{"formula": "reconstructed F-terminated a-Al2O3 surface", "case": "one impact of a neutral 15 eV Ar atom, normal-incidence trajectory aimed 0.1 Å off the highest atom (F), 0.07 Å from F at height 1.3 Å above the top and 0.98 Å from top-level Al, slab at 0 K, at the moment the force on the projectile is greatest", "xc": "r²SCAN molecular dynamics", "remark": "one trajectory, not a mean; a learned potential made the glass", "force on the projectile [eV/Å]": 19.9, "distance from the projectile to the nearest F atom [Å]": 1.68, "depth of the projectile (below the host's highest atom, negative above it) [Å]": -2.76}
{"formula": "unterminated amorphous InGaZnO4", "case": "one impact of a neutral 25 eV Ar atom, incidence along the surface normal, lateral distance 0.86 Å to the O atom 2.0 Å below the top and 1.02 Å to the Zn atom 2.0 Å below the top, slab temperature 0 K, at peak projectile force", "xc": "r²SCAN molecular dynamics", "remark": "one trajectory, not a mean; a learned potential made the glass", "force on the projectile [eV/Å]": 41.3, "distance from the projectile to the nearest Zn atom [Å]": 1.55, "depth of the projectile (below the host's highest atom, negative above it) [Å]": 0.96, "kinetic energy of the projectile [eV]": 5.22}